We ran r2SCAN meta-GGA on InSnF4 (P-1) and found that its calculated band-gap energy is 2.31 eV.
When Sc2InSn (P4/mmm, tetragonal) is calculated with r2SCAN meta-GGA, the real part of the dielectric function at 633 nm is 3.8 and the imaginary dielectric function ε2(633 nm) is 16.
We ran r2SCAN meta-GGA on HfZrCu6 (R-3, rhombohedral) and found that its volume is 14.2 A^3/atom.
When Sn2Mo15S19 (P63/m, hexagonal) is calculated with r2SCAN meta-GGA, the magnetic moment is 0.05 Bohr magnetons per atom.
We ran r2SCAN meta-GGA on ScNiZn4 (C2/m, monoclinic) and found that its lightness (L*) is 81, its a* is 2, its color parameter b* is 4 and its CIE 1976 a,b chroma is 4.
We ran r2SCAN+U on Ba2CoMnAl2F14 (C2/c) and found that its c-axis hole mass mh,c is 32 m0 and its hole effective mass along the b axis is 49 m0.
When KNa2NiO2 (P21/c, monoclinic) is calculated with HSE06 hybrid DFT, the calculated Eg^dir is 3.30 eV.
We ran r2SCAN meta-GGA on W4Mo5 (I4/mmm) and found that its mean W Bader volume is 16.5 Å3 and its mean Mo Bader volume is 15.2 Å3.
We ran r2SCAN+rVV10 on C9H10NO9Sm (P-1) and found that its splitting of the top two valence bands is 0.12 eV.
We ran r2SCAN meta-GGA on Y3Mg2Pd2 (Cmmm) (remark: metallic, and in good metals electrons carry most of the heat) and found that its ratio of bulk modulus to shear modulus is 2.24, its longitudinal elastic wave velocity (vl) is 4.25 km/s, its transverse sound velocity is 2.25 km/s, its vm is 2.51 km/s, its Debye temperature is 258 K and its theoretical minimum κL is 0.58 W/mK.
When V2WBr12 (C2/m, monoclinic) is calculated with r2SCAN+U+rVV10, the bulk elastic modulus is 17 GPa.
When Sc4RhPd3 (P4/mmm, tetragonal) is calculated with r2SCAN meta-GGA, the heat of formation is -0.95 eV atom⁻¹.
When HfZr2Ni3PdAs4 (Pm, monoclinic) is calculated with r2SCAN meta-GGA, the number of 4d electrons per palladium atom in filled states is 9.2, the Pd 4d-band center vs. EF (occupied states) is -3.77 eV, the number of 4s electrons per arsenic atom in filled states is 1.5, the As 4s-band center vs. EF (occupied states) is -12.24 eV, the number of 4p electrons per arsenic atom in filled states is 3.8 and the As 4p-band center vs. EF (occupied states) is -4.39 eV.
We ran HSE06 hybrid DFT on LiMgAlH6 (P42nm) and found that its calculated band-gap energy is 4.76 eV.
We ran r2SCAN+rVV10 on C14H13N3O8 (P-1) and found that its number of 2p electrons per carbon atom in filled states is 2.6, its VBM-referenced center of mass of the occupied C 2p partial DOS is -5.63 eV, its number of 1s electrons per hydrogen atom in filled states is 0.5, its VBM-referenced center of mass of the occupied H 1s partial DOS is -7.31 eV, its number of 2p electrons per oxygen atom in filled states is 4.6 and its VBM-referenced center of mass of the occupied O 2p partial DOS is -4.84 eV.
When NaHgNpBr6 (P312, trigonal) is calculated with r2SCAN+U, the size of the Br NMR quadrupolar coupling CQ is 171 MHz and the max. NQR freq. (Br) is 89.1 MHz.
We ran r2SCAN meta-GGA on Na2SnTeO6 (P-31c, trigonal) and found that its number of 5p electrons per tellurium atom in filled states is 1.3, its VBM-referenced center of mass of the occupied Te 5p partial DOS is -4.62 eV, its number of 2p electrons per oxygen atom in filled states is 5.0 and its VBM-referenced center of mass of the occupied O 2p partial DOS is -1.77 eV.
When MgAlF5 (P212121, orthorhombic) is calculated with r2SCAN meta-GGA, the heat of formation is -3.80 eV atom⁻¹.
When C14H28CoN2O12 (P-1) is calculated with HSE06 hybrid DFT, the largest sphere-integrated Co moment magnitude is 2.66 Bohr magnetons.
When 119Sn Mössbauer spectroscopy of La2Mg2Sn3 (C2/m, monoclinic) is calculated with r2SCAN meta-GGA, the average isomer shift relative to CaSnO3 or SnO2 is 1.98 mm/s.
We ran r2SCAN+rVV10 on BaSr2MgO (P4/mmm) and found that its (ρλ)_max (worst transport axis) is 27.6 ×10⁻¹⁶ Ω m².
We ran r2SCAN+rVV10 on CrSeS (P-3m1, trigonal) and found that its electron effective mass mn* (density of states) is 5.3 m0, its conduction band effective density of states Nc at 300 K is 3.1e+20 cm^-3, its energy distance to the next-lowest conduction band with the same spin orientation is 0.00 eV, its effective mass of a hole (m*h) is 1.6 m0, its effective hole mass for density of states calculations is 3.2 m0 and its effective density of states for holes at T = 300 K is 1.4e+20 cm^-3.
We ran r2SCAN meta-GGA on La2ScRh4Ga3 (P-4m2, tetragonal) and found that its heat of formation is -0.90 eV atom⁻¹.
We ran r2SCAN with spin–orbit coupling on Sr2I3Cl (C2/m, monoclinic) and found that its r2SCAN band gap with spin-orbit coupling is 3.93 eV.
We ran r2SCAN meta-GGA on LiBH3 (C2/m, monoclinic) and found that its CBM effective mass is 0.62 m0.
When BiInSe2 (R3m, rhombohedral) is calculated with r2SCAN+rVV10, the C11 is 56.1 GPa, the C12 is 24.3 GPa, the C13 is 18.5 GPa, the C33 is 38.0 GPa, the C44 is 12.5 GPa and the C14 is -1.9 GPa.
We ran r2SCAN meta-GGA on NiAsP (P213) and found that its reflectivity at 450 nm is 60 %, its reflectivity at 550 nm is 61 %, its reflectivity at 633 nm is 57 % and its reflectivity at 650 nm is 57 %.
When SrMgAu2Al (I-4m2, tetragonal) is calculated with r2SCAN meta-GGA, the absorptive part of the interband relative permittivity at 3 eV is 6.2 and the absorptive part of the interband relative permittivity at 5 eV is 4.6.
When Sc2TaN3 (Pnma, orthorhombic) is calculated with r2SCAN meta-GGA (remark: metallic, and in good metals electrons carry most of the heat), the ratio of bulk modulus to shear modulus is 1.40, the longitudinal elastic wave velocity (vl) is 8.03 km/s, the transverse sound velocity is 4.86 km/s, the vm is 5.37 km/s, the Debye temperature is 721 K and the theoretical minimum κL is 2.0 W/mK.
When CsK2VCl6 (R3) is calculated with r2SCAN+U+rVV10, the magnetic moment is 0.20 Bohr magnetons per atom.
We ran r2SCAN+rVV10 on C14H8Cl2N2O2 (P21/c, monoclinic) and found that its dNN(C–H) is 1.08 Å, its dNN(C–O) is 1.19 Å, its shortest N–N bond length is 1.25 Å, its shortest C–C bond length is 1.38 Å and its dNN(C–Cl) is 1.80 Å.
When HfMn2Ge2 (I4/mmm, tetragonal) is calculated with r2SCAN meta-GGA, the C11 is 191 GPa, the C12 is 123 GPa, the C13 is 76.4 GPa, the C33 is 210 GPa, the C44 is 77.7 GPa and the C66 is 112 GPa.